DFT results

| formula | space group | system | functional | remark | result |
|---|---|---|---|---|---|
| GaZn5 | No. 187 | - | PBEsol | - | ρ0 × λ (∥ c) 8.477 10⁻¹⁶ Ω m² |
| Mg3Zr2TiN6 | No. 12 | - | PET-OMAD-S (machine-learned potential) | - | V/N 11 Å3/atom |
| MgZr2N | No. 12 | - | HSE06 | doubtful | theoretical band gap 0.0 eV |
| CsCd4P3 | No. 123 | - | PBEsol | without LO-TO splitting | highest optical phonon frequency at Γ 263 cm⁻¹ |
| V5Ge | No. 65 | under 10 GPa | HSE06 | - | theoretical band gap 0.0 eV |
| Fr2RbBiH5F | No. 107 | - | r2SCAN | doubtful | harmonic mean of the directional hole effective masses 1.691 m_e |
| xenon | No. 194 | under 1.5 GPa | r2SCAN+D3(BJ) | - | V/N 49 Å3/atom |
| VCo2Zn | P4/mmm | - | HSE06 | - | electronic DOS in a window of about ±0.2 eV centered on the Fermi energy 0.546 states/eV per atom; average Fermi velocity 3.237 10⁵ m/s |
| VRu3O8 | No. 71 | - | PET-OMat-S (machine-learned potential) | - | lowest q = 0 optical phonon frequency ν_opt (minus sign if imaginary) -50.74 cm⁻¹ |
| BaCaCu2Zn2 | No. 164 | - | HSE06 | - | theoretical band gap 0.0 eV |
| CaAu2Al | No. 194 | - | PET-OMat-S (machine-learned potential) | - | bulk modulus K 54 GPa |
| CaLaNi | No. 63 | - | HSE06 | - | theoretical band gap 0.0 eV |
| YGaN2 | No. 160 | - | r2SCAN | - | average electron effective mass 0.20 m_e |
| Cd2Hg3STe4 | No. 8 | uniaxial [010] strain of -2.4%, laterally clamped | PET-MAD-S 1.6+D3(BJ) (machine-learned potential) | without LO-TO splitting | highest optical phonon frequency at Γ 264 cm⁻¹ |
| In2Ga2STe3 | No. 156 | -1.5% equibiaxial strain in (0001) | rVV10 | - | lowest q = 0 optical phonon frequency ν_opt (minus sign if imaginary) 16.82 cm⁻¹ |
| Al2B3N5 | No. 160 | - | r2SCAN | without LO-TO splitting | highest optical phonon frequency at Γ 1227 cm⁻¹ |